DFT results

- monoclinic zirconia (space group P2_1/c), complex of an Al-on-Zr substitution and a C-on-O substitution (Al_Zr–C_O), charge +2, spin 1/2, on the O site with 3 Zr at a mean 2.09 Å, about C1 symmetry, nucleus: Zr with 7 O at 2.08 to 2.30 Å, 3.21 Å from the atom with the most spin: hybrid DFT (HSE06) (remark: the isotropic part is numerically unsure by about 3 MHz; the isotropic part lacks core polarization) ⁹¹Zr Fermi contact term A_iso -23.0 MHz
- HfZrO4 (HZO) (space group Pc), complex of a C-on-O substitution and a Si-on-Hf substitution (C_O–Si_Hf), polar orthorhombic phase, Hf and Zr in alternate (001) planes, charge +1, spin 1/2, on the O site with 2 Hf and 1 Zr at a mean 2.11 Å, about C1 symmetry, nucleus: Zr with 7 O at 2.02 to 2.87 Å and 1 C at 2.45 Å, 2.45 Å from the atom with the most spin: DD-PBE0 on HSE06 geometries (remark: the isotropic part is numerically unsure by about 3 MHz; the isotropic part lacks core polarization) ⁹¹Zr Fermi contact term A_iso 14.1 MHz